First-principles data

| Crystal | Symmetry | System | Method | Remark | Result |
|---|---|---|---|---|---|
| K2AsP2 | Fmmm | - | optB86b-vdW | - | E_form -0.5 eV atom⁻¹ |
| In3Se4 | R-3m | - | r²SCAN+rVV10 | - | E_form -0.6 eV atom⁻¹ |
| Na2HfTe3 | C2/m | - | HSE06 | - | calculated VBM–CBM gap 1.6 eV |
| WPt | Fd-3m | (331) facet | r²SCAN | - | surface energy γ 2.4 J/m² |
| RbYMnTe3 | Cmcm | - | r²SCAN+rVV10 | - | bulk modulus K 23 GPa |
| Ag2CuSbTe4 | I-42m | point defect Si_i | r²SCAN+rVV10 | with the framework broken | Eb of one added Si atom 0.03 eV |
| Ti7SnNb8Sb8O48 | P1 | - | r²SCANh | - | volume per atom 12 Å3/atom |
| Ba8Pt8WTe7O48 | P312 | (11-20) surface | r²SCAN | - | surface energy γ 1.6 J/m² |